{"formula": "zinc-blende GaP", "sg": "F-43m", "case": "N on P's site next to Si on Ga's site, charge 0, spin 1/2, about Cs symmetry, nucleus: Ga with 1 N at 2.12 Å and 3 P at 2.39 to 2.41 Å, 3.29 Å from the atom with the most spin", "xc": "HSE06 hybrid DFT", "remark": "probably depends on the cell's size; rough, as it's sensitive to the k-mesh; the isotropic part lacks core polarization", "gallium-69 contact hyperfine constant [MHz]": 219, "⁶⁹Ga anisotropic hyperfine parameter b (A∥ = a + 2b) [MHz]": 8.34}
{"formula": "wurtzite GaN", "sg": "P63mc", "case": "Be on Ga's site, charge 0, spin 1/2, about C3v symmetry, nucleus: Ga with 4 N at 1.93 to 1.95 Å, 1.94 Å from the atom with the most spin, mean of 3 alike", "xc": "HSE06 hybrid DFT", "remark": "the isotropic part lacks core polarization", "gallium-69 contact hyperfine constant [MHz]": -95.6, "⁶⁹Ga anisotropic hyperfine parameter b (A∥ = a + 2b) [MHz]": -0.58}